Calculated properties

According to r2SCAN, Sr2Bi3RuO12 [P-1] has a formation energy per atom of -1.5 eV/atom. At the PBEsol+DMFT at 600 K with a fixed double counting level, Co7Rh [Fm-3m] (double counting: fixed, bands: pbesol, kelvin: 600) shows a minimum of the magnetic-ion character at the VBM and at the CBM (DMFT, 0 if gapless or if the gap is set by a wide band) of 0.00 %.